DFT results

[GGA-PBEsol] monoclinic Ta2Nb5 in No. 12, neutral Nb monovacancy (VNb) (next to 5 Nb and 3 Ta), 28-atom simulation cell, Nb-rich chemical potentials: defect formation energy = 3.0 eV
[GGA-PBEsol] Pd8CuIn2 in C2/m: mean atomic volume = 15 A^3/atom
[r²SCAN] trigonal Ti3Co2Cu in No. 164: N(E) within ~0.2 eV of E_F = 0.598 states/eV per atom, degree of spin polarisation around E_F = 35.43 %, maximum local spin moment = 1.485 μB
[HSE] orthorhombic YAu3(001) surface in No. 59, thickness t = 5.1 Å (remark: doubtful: it includes the strain energy of another functional's geometry): specific surface energy = 0.8 J/m2
[OFR2] rhombohedral ZrTiV2N4 in No. 166: N(E) within ~0.4 eV of E_F = 0.653 states/eV per atom
[HSE] TiSnTe4 in I-4, Al substituting for Sn, 1 in 5: substitution energy E_sub = 0.0 eV
[HSE] tetragonal Co2Pt3Cu(110) surface in No. 123, thickness t = 7.6 Å: total magnetic moment per atom = 1.0 μB/atom
[DFT-LDA] hexagonal Ag5Se in No. 189, neutral Se monovacancy (VSe), 36-atom simulation cell, Ag-rich chemical potentials (remark: doubtful: it includes the strain energy of another functional's geometry): defect formation energy = 1.7 eV
[SG4] tetragonal MgLa2CoC in No. 123: N(E) within ~0.4 eV of E_F = 0.704 states/eV per atom
[HSE] Pd5Au in C2/m, (100) surface, 9.0 Å film (remark: doubtful: it includes the strain energy of another functional's geometry): specific surface energy = 1.2 J/m2
[GGA-PBEsol] tetragonal copper iron diselenide in No. 111, neutral Ar interstitial (Ar_i), 32-atom supercell: maximum displacement of a host atom from its unrelaxed position = 2.336 Å
[r²SCAN] NiAs-type AuSn: N(E) within ~0.4 eV of E_F = 0.320 states/eV per atom